Simulation summary

Task: estimate the MACE-MPA-0 (machine-learned potential) result for a neutral Cr vacancy defect (Vac$_{\mathrm{Cr}}$) (next to 7 Cr and 1 W) in W-Cr compound WCr$_7$ (space group R-3m) (32-atom supercell, Cr-rich conditions).
Answer: formation energy 3.19 eV